Calculated properties

| Crystal | System | Theory | Remark | Transition level above valence band of In0.5Ga0.5As (+2/+1) [eV] |
|---|---|---|---|---|
| normal As-As bond with 2 extra F atoms near the Al₂O₃/In₀.₅Ga₀.₅As(001) interface with As termination | 1.2 Å into the In₀.₅Ga₀.₅As from its upper (001) interface with Al₂O₃, arsenic-terminated (interface 1) | DFT-r2SCAN | one site in one model; one charge is only metastable; the passivant doesn't stay bonded at the defect; includes a wider rearrangement of the stack; the same calculation in HSE06 missed its lab check | 0.27 |